DFT results

1. unsupported 5-cation-layer ZrO₂ (001) slab cleaved from the tetragonal P42/nmc phase, pristine surface, indexed using lattice parameters 3.6, 3.6 and 5.2 Å: r2SCAN+rVV10 (remark: not checked against measurements) surface stress along the cell's 5.08 Å edge (positive if tensile) 1.94 N/m, surface stress perpendicular to the cell's 5.08 Å edge (positive if tensile) 1.95 N/m, magnitude of the shear surface stress along the cell's 5.08 Å edge 0.02 N/m